Computed values

1. N5 Ta4 W1 [P-6m2], uniaxially strained by -1% along [0001]: r²SCAN lattice constant a 2.939 Å, lattice constant c 14.23 Å, density 15.25 g/cm³, mean distance to the nearest neighbour 2.209 Å, shortest distance from N to its first shell of neighbours 2.189 Å, longest distance from N to its first shell of neighbours 2.224 Å